First-principles data

Calculations on ordered SrSe0.5S0.5 (No. 123) with hybrid DFT (HSE06) (remark: doubtful: it includes the strain energy of another functional's geometry) yield a mixing energy relative to SrS and SrSe in the Fm-3m structure of 14.37 meV/atom.